First-principles data

Crystal & Space group & Functional & Result \\
\hline
Zr4CNS2 & P-3m1 & r2SCAN meta-GGA & Bader volume averaged over Zr sites 12.8 Å3; Bader volume averaged over C sites 15.0 Å3; Bader volume averaged over N sites 12.9 Å3; Bader volume averaged over S sites 21.4 Å3 \\
Ni5SiB & No. 123 & r2SCAN meta-GGA & σ_abs/V for a small spherical nanoparticle in water at λ = 400–700 nm 15 μm²/μm³; σ_abs/V for a small spherical nanoparticle in water at λ = 700–1350 nm 3.7 μm²/μm³ \\
Ta2Ni3Pt2 & C2/m & r2SCAN meta-GGA & 11 component of the elastic stiffness tensor in Voigt notation 408 GPa; 12 component of the elastic stiffness tensor in Voigt notation 212 GPa; 13 component of the elastic stiffness tensor in Voigt notation 179 GPa; 22 component of the elastic stiffness tensor in Voigt notation 325 GPa; 23 component of the elastic stiffness tensor in Voigt notation 244 GPa; 33 component of the elastic stiffness tensor in Voigt notation 306 GPa \\
Pt2La2GeAs & No. 187 & r2SCAN meta-GGA & DOS at EF 0.48 per eV per atom \\